Calculated properties

With GGA-PBEsol, we obtain for the interstitial Cu atom diffusing along the (10-12) twin boundary of WC-prototype TaN (remark: not checked against measurements) an activation energy for migration along [1-210] of 0.50 eV and an activation energy for migration along [10-1-1] of 4.88 eV.
With HSE06 ΔSCF, we obtain for a Si atom (bonded to 1 H at 1.48 Å, 2 Si at 2.34 to 2.36 Å and 1 Ge at 2.39 Å; bonded to the added H; 1.5 Å into the Si0.75Ge0.25 from the Si0.75Ge0.25/SiO2 interface at the channel's upper face) at a Si vacancy with added 3 H (charge +1; 2.9 Å into the Si0.75Ge0.25 from the Si0.75Ge0.25/SiO2 interface at the channel's upper face) in a stack of HfO2/SiO2/Si0.75Ge0.25(001) (channel strained to Si) (remark: atoms' shifts narrowly missed their lab check; one small model of the interface; the alloy is an ordered stand-in; the frozen core made Si's shifts 12% too large in test molecules) a Si 2p binding energy shift with respect to the same atom without the defect of 0.07 eV.
Calculations on the K_Ir defect in orthorhombic iridium monosilicide (Pnma) with RPBE on r2SCAN geometries (remark: not checked against measurements) yield a dissolution energy of K with elemental bulk K and Ir as reference states of 5.47 eV.
Calculations on a Zn atom (bonded to 4 O at 1.87 to 2.26 Å) in a-InGaZnO (In:Ga:Zn = 1:4:1) (melt-quench model no. 4, without defects) with LAK on r2SCAN geometries (remark: such values missed their lab check; a learned potential made the glass) yield a zinc-67 quadrupolar coupling C_Q of -37.7 MHz.
Calculations on interstitial O in amorphous Ga-Zn oxide (Ga:Zn = 1:5) (mean over sites) with HSE (remark: a learned potential made the glass; not checked against measurements; it may sooner change its charge at most sites; a lower hop is often missed) yield a lowest single-hop barrier (charge 0, the O-O bond passes to another pair of O) of 1.51 eV.
Calculations on gaseous InFBr2 (name: dibromofluoroindium) with binary-encounter-Bethe (BEB) theory on Hartree-Fock orbitals with an ωB97M-V threshold (remark: this method missed its lab check) yield a peak total electron-impact ionisation cross-section of 11.5 Å².
With r²SCAN, we obtain for the In_P defect in indium phosphide (total spin moment of 2 μB in the 0 charge state and 1 μB in the -1 charge state) (remark: such values missed their lab check) a photoluminescence linewidth at 0 K for recombination of a valence-band hole with the defect in charge state -1 of 0.13 eV.
Calculations on the second intermediate in the aqueous cleavage of the Si-O bond of Si(NH2)(OH)2-OSiH3 (a cluster model of silicon oxynitride) by HO2⁻ (keeping its O-O bond) (3 further explicit waters, etchant at 1 mol/L, associative path; at this point: adduct) with B3LYP-D4/C-PCM yield a Si-O bond distance (bond to the leaving group) of 1.683 Å.
With optB88-vdW//rev-vdW-DF2, we obtain for the reaction Ni(Me-amd)* → Ni(CH3NC(CH3)NCH2)* + H* on Al-terminated NiAl(100) (Me-amd: N,N'-dimethylacetamidinate) (remark: the same calculation in rev-vdW-DF2 missed its lab check; the barrier may be too low, as DFT didn't follow the whole path) a reaction barrier measured from the adsorbed reactant of 0.67 eV.
With HISS, we obtain for the N_O defect in cubic scandia (Ia-3) (total spin moment of 0 μB in the +1 charge state and 1 μB in the 0 charge state) (remark: a lower electronic state was found; the carrier changes its orbital on the way; one vibration describes it poorly; from an extrapolated curve; such barriers missed their lab check, and real ones can be far lower) a classical barrier to electron trapping by the defect in charge state +1, from configuration-coordinate curves of 0.01 eV.
Calculations on the Li_i defect in magnesium aluminate spinel (Fd-3m) (chemical potentials referenced to the elemental phases) with HSE (remark: a lower state may be missing; not checked against measurements) yield a defect formation energy with E_F halfway between the VBM and CBM of 0.45 eV, a stable charge state q at midgap E_F of 1 e and an E_f(q = +1, E_F = E_VBM) of -3.14 eV.
Calculations on B on Si's site at the Si core of the Lomer edge dislocation in SiC (F-43m) (Burgers vector 1/2⟨110⟩, line along ⟨110⟩, glide plane (001), core structure: 5/7 ring, one defect per 12.3 Å of line) with r²SCAN (remark: this method missed its lab check in Si; the crystal between the cell's cores is strongly sheared) yield a dislocation binding energy for a Fermi level 0.34 eV above the valence band maximum, positive if attractive of 2.07 eV and a dislocation binding energy for a Fermi level 1.66 eV above the valence band maximum, positive if attractive of 1.08 eV.
With r²SCAN, we obtain for Ti-doped polar orthorhombic Hf0.5Zr0.5O2 (Pca2₁) with Ti on 12.5% of cation sites (single-domain (111) epitaxial film at -2% in-plane biaxial strain, single Hf14Zr14Ti4O64 SQS, 1 ∥ long axis, 3 ∥ polarization defined relative to the fluorite phase) (remark: not checked against measurements) an effective thin-film piezoelectric coefficient d33,f (substrate-clamped, along the surface normal) of -4.58 pm/V.
With r2SCAN on r2SCAN+rVV10 geometries, we obtain for the reaction Na-O + HF → Na-F + H-O of one molecule with one Na-O bond in Na2Si2O5 in non-crystalline form (at one 2.39 Å bond picked as typical, with the attacked Na bonded to 4 O, and the leaving O to 1 Si and 5 Na at angles of 80°, 81°, 105°, 117° and 155° to the bond) (remark: the same calculation in r2SCAN+rVV10 missed its lab check on reaction energies; a learned potential made the glass; other bonds change too; the search is unsure in glasses with a metal; the molecule falls apart with no barrier) a ΔE_rxn (vs. free molecule + empty glass, negative = favourable) of -0.88 eV.
Calculations on the reaction O-SiI3* + H2O → O-SiI2(OH)* + HI (co-reactant's ligand exchange; following O-H* + SiI4 → O-SiI3* + HI; the grafted Si is bonded to one O of the surface) on α-cristobalite SiO2(101) with 4.9 single silanols per nm² (1.63 nm² cell) with transition-state theory on rev-vdW-DF2//r2SCAN+rVV10 (remark: r2SCAN+rVV10 missed its lab check on barriers) yield a log_10 k(300 °C) for barrier crossing by the adsorbed reactant (k in s⁻¹) of 4.6 and a log_10 k(400 °C) for barrier crossing by the adsorbed reactant (k in s⁻¹) of 5.6.
Calculations on the reaction HCOOH* → HCOO* + H* on Ru(0001) precovered with 5.9 O per nm² (1.02 nm² cell) with r2SCAN+rVV10//rev-vdW-DF2 (remark: not checked against measurements) yield a reaction energy with each species adsorbed separately of -0.49 eV.
Calculations on the reaction P-O + H2S → P-SH + H-O of one molecule with one P-O bond in B- and P-doped silica glass with B:P:Si = 3:2:14 (simulated as Si28B6P4O75) (single site picked for low TS energy, d(P–O) = 1.58 Å, attacked P coordination 4 O, leaving O coordination 1 P + 1 Si, ∠P–O–Si = 131°) with r2SCAN+rVV10 (remark: this method missed its lab check on reaction energies; the glass is a bond-switching model) yield a Gibbs energy of reaction Δ_rG (25 °C, all partial pressures 1 bar) of 0.64 eV, a Gibbs energy of reaction Δ_rG (400 °C, all partial pressures 1 bar) of 1.27 eV and a Gibbs energy of reaction Δ_rG (900 °C, all partial pressures 1 bar) of 2.06 eV.
With LAK on r2SCAN geometries, we obtain for an O atom (bonded to 1 Ga and 3 Zn at 1.97 to 2.00 Å) in amorphous gallium zinc oxide with an atomic Ga:Zn ratio of 1:2 (melt-quench model no. 6, without defects) (remark: such values missed their lab check; a learned potential made the glass) a NQCC C_Q for ¹⁷O of -1.87 MHz.
Calculations on an Al atom (bonded to 11 Ti at 2.81 to 2.97 Å; 3.1 Å from the defect's centre; 4.1 Å into the electrode from the electrode's other outer plane) at a Ti vacancy (4.1 Å into the electrode from the electrode's outer plane) in a stack of metal-insulator-metal stack (monoclinic HfO2(001), Ti3AlC(001) electrodes) with r2SCAN ΔSCF (remark: atoms' shifts narrowly missed their lab check; one small model of the interface; the stack's own moments are left out; the frozen core made Al's shifts 12% off in test molecules) yield a ΔE_B(Al 2p) relative to the electrode-interior average without the defect of -0.17 eV.
Calculations on bcc Mo Σ3 (112)[1-10] symmetric tilt grain boundary containing Ca solute (substitutional at the most open Mo site, one solute per 0.73 nm²) with r²SCAN (remark: this method missed its lab check) yield an E_seg relative to a substitutional site in bulk Mo (negative if bound) of -0.15 eV.
With r²SCAN, we obtain for antipolar orthorhombic (Pbca) HfO2 co-doped with 3.12 cat.% Sr and 6.25 cat.% Nb (cell and ions relaxed to zero stress, single Hf29Nb2SrO64 SQS cell) (remark: not checked against measurements) an energy difference from the polar Pca2_1 phase, E − E(Pca2_1) of -16.0 meV per formula unit.
With PBEsol ΔSCF on r2SCAN+rVV10 geometries, we obtain for a surface N atom (bonded to 3 Ga, and to Mg of the adsorbate; 0.1 Å above the adsorbate-free surface's top heavy atom) beside intact adsorbed MgCp2 on pristine GaN(10-10) (1.01 nm⁻² coverage) (remark: its lab check passed, but had no case like this; partly dissociated, with a bond stretched by over 18%) a N 1s BE (vs. E_vac of the adsorbate-free surface, one-point calibration to experiment) of 401.86 eV and a N 1s binding energy shift relative to the substrate peak of -0.22 eV.
With PBEsol ΔSCF on HSE06 geometries, we obtain for an N atom (bonded to 3 Si at 1.73 to 1.79 Å; 2.5 Å from the defect's centre; 3.2 Å into the amorphous Si3N4 from the interface) at interstitial O (charge -2; 2.6 Å into the amorphous Si3N4 from the interface) in a stack of SiO2 on Si3N4 (remark: atoms' shifts narrowly missed their lab check; one small model of the interface) a N 1s core-level shift with respect to the mean binding energy in the interior of a-Si3N4 without the defect of -1.56 eV, a N 1s ΔBE (initial-state part, ref. mean BE inside a-Si3N4 without the defect) of -1.57 eV and a final-state relaxation component of the nitrogen 1s photoemission shift from the average line inside the amorphous Si3N4 before the defect is introduced of 0.01 eV.
Calculations on NF3 on freestanding 1L-WS2 (0.72 intact molecules per nm²) with r2SCAN+rVV10 yield a surface distortion energy of 0.00 eV, an adsorbate contribution to the deformation energy of 0.00 eV, an interaction term of the adsorption energy, with adsorbate and surface in their deformed geometries of -0.18 eV, a nonlocal dispersion component of E_ads of -0.14 eV, a ΔZPVE upon adsorption of 0.01 eV and an ω_max of the adsorbate (harmonic) of 1037 cm^-1.